First-principles data

Compound & Symmetry & System & Theory & Remark & ΔE$_{f}$ [eV atom⁻¹] \\
\hline
CoSeBr & No. 59 & two-dimensional crystal, 1 layer & DFT (LDA) & doubtful: it includes the strain energy of another functional's geometry & -0.4 \\
K$_{4}$InCl$_{5}$ & No. 87 & - & DFT (PBEsol) & - & -1.7 \\